Simulation summary

HSE run on monoclinic HfO2 [P2_1/c, No. 14], rhenium dopant on a hafnium site, spin magnetic moments of 2 and 3 μB in charge states +1 and 0, respectively finished: donor level (+/0) above Ev = 2.98 eV, donor level (+/0) below Ec = 2.74 eV